Simulation summary

Task: estimate the HISS result for Se on O's site in InGaZnO4 [P2/m] (with its cations ordered, on the O site with 2 Ga + 2 Zn neighbours at a mean 2.03 Å, net spin 0 μB at charge +2 and 1 μB at charge +1) (remark: one charge is never the lowest (negative U); one vibration describes it poorly; such barriers missed their lab check, and real ones can be far lower).
Answer: classical capture barrier from the configuration-coordinate curves (hole capture at charge +1) 0.06 eV

Q: What does hybrid DFT (HSE06) give for titanium replacing hafnium (Ti_Hf) in monoclinic HfO2 (net spin 1 μB at charge +1 and 0 μB at charge 0) (remark: the host also self-traps holes; from an extrapolated curve; such barriers missed their lab check, and real ones can be far lower)?
A: The classical capture barrier from the configuration-coordinate curves (hole capture at charge 0) is 0.14 eV and the Marcus capture barrier (hole capture at charge 0) is 0.16 eV.

Q: What does hybrid DFT (HSE06) give for oxygen in an interstitial position (O_i) in 4H-SiC [P63mc] (net spin 1 μB at charge -1 and 0 μB at charge -2, in a metastable form at charge -1) (remark: one charge is never the lowest (negative U); the carrier changes its orbital on the way; from an extrapolated curve; such barriers missed their lab check, and real ones can be far lower)?
A: The classical capture barrier from the configuration-coordinate curves (hole capture at charge -2) is 0.07 eV.

Task: estimate the HISS result for a defect pair of boron replacing gallium and a gallium vacancy (B_Ga–V_Ga) in GaN (gallium nitride) (net spin 2 μB at charge -1 and 1 μB at charge -2) (remark: from an extrapolated curve; such barriers missed their lab check, and real ones can be far lower).
Answer: classical capture barrier from the configuration-coordinate curves (electron capture at charge -1) 0.37 eV and classical capture barrier from the configuration-coordinate curves (hole capture at charge -2) 1.03 eV

Q: What does hybrid DFT (HSE06) give for osmium replacing zirconium (Os_Zr) in monoclinic ZrO2 [P21/c] (net spin 2 μB at charge +2 and 3 μB at charge +1) (remark: a lower electronic state was found; the carrier changes its orbital on the way; the host also self-traps holes; from an extrapolated curve; such barriers missed their lab check, and real ones can be far lower)?
A: The classical capture barrier from the configuration-coordinate curves (hole capture at charge +1) is 0.00 eV.

Q: What does HISS give for Cr on Ga's site in β-Ga2O3 [C2/m] (on the Ga site with 6 O neighbours at a mean 2.00 Å, net spin 1 μB at charge +2 and 2 μB at charge +1, in a metastable form at charge +2) (remark: may be a broken-symmetry spin state; the carrier changes its orbital on the way; the host also self-traps holes; such barriers missed their lab check, and real ones can be far lower)?
A: The classical capture barrier from the configuration-coordinate curves (hole capture at charge +1) is 0.14 eV and the Marcus capture barrier (hole capture at charge +1) is 0.13 eV.

Task: estimate the HISS result for cadmium replacing silicon (Cd_Si) in quartz (SiO2) [P3221] (net spin 1 μB at charge +1 and 0 μB at charge 0) (remark: it has rearranged away from the named sites; the same atoms are lower as another defect; from an extrapolated curve; such barriers missed their lab check, and real ones can be far lower).
Answer: classical capture barrier from the configuration-coordinate curves (hole capture at charge 0) 0.06 eV

Task: estimate the DD-r2SCAN result for nitrogen on the silicon site (N_Si) in beta-Si3N4 (net spin 0 μB at charge +1 and 1 μB at charge 0) (remark: a lower electronic state was found; the carrier changes its orbital on the way; such barriers missed their lab check, and real ones can be far lower).
Answer: classical capture barrier from the configuration-coordinate curves (hole capture at charge 0) 0.11 eV

Task: estimate the DFT (r2SCAN) result for a defect pair of a platinum substitutional and a tin substitutional (Pt_Si–Sn_Si) in Si (net spin 1 μB at charge +1 and 0 μB at charge 0) (remark: the spin is unsure; from an extrapolated curve; such barriers missed their lab check, and real ones can be far lower).
Answer: classical capture barrier from the configuration-coordinate curves (hole capture at charge 0) 0.03 eV

Q: What does DFT (r2SCAN) give for platinum replacing gallium (Pt_Ga) in GaAs (gallium arsenide) (net spin 2 μB at charge +1 and 3 μB at charge 0) (remark: the spin is unsure; from an extrapolated curve; such barriers missed their lab check, and real ones can be far lower)?
A: The classical capture barrier from the configuration-coordinate curves (hole capture at charge 0) is 0.03 eV.